Formula; Space group; System; Theory; Electronic density of states near the Fermi level (within about 0.4 eV) [states/eV per atom]; Spin polarisation in the vicinity of the Fermi level [%]; net spin magnetisation per cell [μB]; Highest spin moment of any atom [μB]
B6Fe3Ni20; Fm-3m, no. 225; neutral O_i center, 29 atoms per supercell; WC; 0.841; -12.96; 11.09; 2.826